First-principles data

Compound & System & Functional & Remark & Result \\
\hline
HfO$_{2}$/SiO$_{2}$ gate stack on Si(001) & interstitial O (charge 0; 1.1 Å into the amorphous SiO2 from the Si/SiO2 interface at the channel's upper face; nearest its centre are O at 0.0 Å, Si at 1.6 Å and Si at 1.6 Å) in a stack & PBEsol on HSE06 geometries & atoms' shifts narrowly missed their lab check; one small model of the interface; atoms move off their sites & defect-induced initial-state Si 2p binding-energy shift for one atom 1.6 Å from the defect center (lower-valued of 2 site types at that distance) -0.07 eV; initial-state Si 2p core-electron binding energy shift (ΔCEBE) induced by the defect on one atom lying 1.6 Å from its centre, the higher in value of 2 classes at that radius -0.01 eV; defect-induced initial-state O 1s binding-energy shift for one atom 2.5 Å from the defect center (lower-valued of 2 site types at that distance) -0.12 eV; initial-state O 1s core-electron binding energy shift (ΔCEBE) induced by the defect on one atom lying 2.5 Å from its centre, the higher in value of 2 classes at that radius -0.06 eV; initial-state shift in the 1s binding energy of one oxygen atom caused by the defect centered 2.6 Å away -0.04 eV; defect-induced initial-state O 1s binding-energy shift averaged over 2 atoms 2.7 Å from the defect center 0.00 eV \\
4H-SiC/SiO$_{2}$ heterostructure formed on the polar faces & Si dangling bond (backed by three C) with added SH (charge 0; 0.8 Å into the amorphous SiO2 from the interface at the Si face (0001) of 4H-SiC; nearest its centre are S at 0.8 Å, H at 1.3 Å and Si at 1.7 Å) in a stack & PBEsol on HSE06 geometries & atoms' shifts narrowly missed their lab check; one small model of the interface & initial-state shift in the 2p binding energy of one silicon atom caused by the defect centered 1.7 Å away 1.09 eV; initial-state shift in the 1s binding energy of one carbon atom caused by the defect centered 2.5 Å away -0.01 eV; initial-state shift in the 1s binding energy of one oxygen atom caused by the defect centered 2.6 Å away 0.06 eV; initial-state shift in the 1s binding energy of one oxygen atom caused by the defect centered 2.8 Å away -0.60 eV; initial-state shift in the 2p binding energy of one silicon atom caused by the defect centered 2.9 Å away -0.03 eV; initial-state shift in the 1s binding energy of one carbon atom caused by the defect centered 2.9 Å away 0.44 eV \\
SiO$_{2}$ on Si(001) under 1.5% biaxial tensile strain & Si vacancy (charge 0; 7.6 Å into the Si from the interface; nearest its centre are Si at 2.0 Å, Si at 2.1 Å and Si at 2.1 Å) in a stack & PBEsol on HSE06 geometries & atoms' shifts narrowly missed their lab check; one small model of the interface & initial-state shift in the 2p binding energy of one silicon atom caused by the defect centered 2.0 Å away 0.42 eV; defect-induced initial-state Si 2p binding-energy shift for one atom 2.1 Å from the defect center (lower-valued of 2 site types at that distance) 0.25 eV; initial-state Si 2p core-electron binding energy shift (ΔCEBE) induced by the defect on one atom lying 2.1 Å from its centre, the higher in value of 2 classes at that radius 0.53 eV; initial-state shift in the 2p binding energy of one silicon atom caused by the defect centered 2.2 Å away 0.43 eV; defect-induced initial-state Si 2p binding-energy shift for one atom 3.5 Å from the defect center (lower-valued of 2 site types at that distance) 0.24 eV; initial-state Si 2p core-electron binding energy shift (ΔCEBE) induced by the defect on one atom lying 3.5 Å from its centre, the higher in value of 2 classes at that radius 0.30 eV \\
ZrO$_{2}$/SiO$_{2}$ gate stack on Si(001) & interstitial H (charge +1; 0.9 Å into the Si from the Si/SiO2 interface at the channel's upper face; nearest its centre are H at 0.0 Å, Si at 1.6 Å and Si at 1.6 Å) in a stack & PBEsol on HSE06 geometries & atoms' shifts narrowly missed their lab check; one small model of the interface & initial-state Si 2p core-electron binding energy shift (ΔCEBE) induced by the defect on one atom lying 4.0 Å from its centre, the higher in value of 2 classes at that radius 0.34 eV; initial-state shift in the 2p binding energy of one silicon atom caused by the defect centered 4.1 Å away 0.29 eV \\
Si$_{3}$N$_{4}$ capped with SiO$_{2}$ & N dangling bond (backed by two Si) with Se in place of the N (charge 0; 5.6 Å into the amorphous Si3N4 from the interface; nearest its centre are Se at 0.0 Å, Si at 2.2 Å and Si at 2.2 Å) in a stack & PBEsol on HSE06 geometries & atoms' shifts narrowly missed their lab check; one small model of the interface & defect-induced initial-state Si 2p binding-energy shift for one atom 2.2 Å from the defect center (lower-valued of 2 site types at that distance) -0.01 eV; initial-state Si 2p core-electron binding energy shift (ΔCEBE) induced by the defect on one atom lying 2.2 Å from its centre, the higher in value of 2 classes at that radius 0.28 eV; initial-state shift in the 1s binding energy of one nitrogen atom caused by the defect centered 2.6 Å away -0.45 eV; initial-state shift in the 1s binding energy of one nitrogen atom caused by the defect centered 3.0 Å away -0.05 eV; initial-state shift in the 1s binding energy of one nitrogen atom caused by the defect centered 3.1 Å away 0.09 eV; initial-state shift in the 2p binding energy of one silicon atom caused by the defect centered 3.1 Å away 0.15 eV \\
SiO$_{2}$-capped Si$_{0.75}$Ge$_{0.25}$(110) pseudomorphically strained to silicon & interstitial H (charge -1; 0.1 Å into the Si0.75Ge0.25 from the interface; nearest its centre are H at 0.0 Å, Si at 1.5 Å and O at 2.3 Å) in a stack & PBEsol on HSE06 geometries & atoms' shifts narrowly missed their lab check; one small model of the interface & defect-induced Si 2p BE shift without final-state effects (mean of 2 atoms 3.7 Å from the defect center, lower signed value of the 2 site types there) -0.34 eV; initial-state Si 2p core-electron binding energy shift (ΔCEBE) induced by the defect on one atom lying 3.7 Å from its centre, the higher in value of 2 classes at that radius -0.20 eV; initial-state shift in the 1s binding energy of one oxygen atom caused by the defect centered 3.7 Å away -0.30 eV \\
amorphous SiO$_{2}$ with a monoclinic HfO$_{2}$(001) overlayer & O vacancy (charge 0; 0.6 Å into the amorphous SiO2 from the interface; nearest its centre are Si at 1.3 Å, Hf at 1.9 Å and O at 2.1 Å) in a stack & PBEsol on HSE06 geometries & atoms' shifts narrowly missed their lab check; one small model of the interface & initial-state shift in the 2p binding energy of one silicon atom caused by the defect centered 1.3 Å away -0.56 eV; initial-state shift in the 4f binding energy of one hafnium atom caused by the defect centered 1.9 Å away 0.28 eV; initial-state shift in the 1s binding energy of one oxygen atom caused by the defect centered 2.1 Å away -0.10 eV; initial-state O 1s BE shift due to the defect for the atom with the 3rd highest of 3 distinct values 2.6 Å from its center -0.17 eV; initial-state ΔBE(O 1s) due to the defect (single atom, 2nd highest ΔBE of 3 site types 2.6 Å from defect center) 0.09 eV; initial-state O 1s BE shift due to the defect for the atom with the highest of 3 distinct values 2.6 Å from its center 0.19 eV \\